Simulation summary

face-centered cubic cobalt (1 1 1) surface, 18.3 Å film | LDA | near-Fermi-level density of states (DOS, window half-width ≈ 0.2 eV) 1.152 states/eV per atom | spin polarization ratio near the Fermi energy -70.62 % | largest local spin magnetic moment μ<sub>spin</sub> 1.724 μB
FeB-type HfSi (space group Pnma) | PBEsol | near-Fermi-level density of states (DOS, window half-width ≈ 0.2 eV) 0.218 states/eV per atom
ordered Hf<sub>0.8</sub>Zr<sub>0.2</sub>C (1 1 0) surface (space group C2/m), 6.2 Å film | PBE | near-Fermi-level density of states (DOS, window half-width ≈ 0.2 eV) 0.253 states/eV per atom
Nb<sub>2</sub>TaCN<sub>2</sub> (0 1 0) surface (space group Imm2), 8.8 Å film | r2SCAN | near-Fermi-level density of states (DOS, window half-width ≈ 0.2 eV) 0.324 states/eV per atom